Calculated properties

Calculations on HfIrPtAu (Pmmm) with PBEsol yield a formation energy of -0.75 eV/atom.

With vdW-DF2, we obtain for MgTa₂O₆ (C2/m) (remark: doubtful) a hole mass (harmonic mean over directions) of 2.792 m_e.